Sc2GeTe (No. 166), element: Ge by r2SCAN+rVV10, harmonic -> one-dimensional root-mean-square displacement of germanium at 298 K from dispersion-corrected r2SCAN 0.078 Å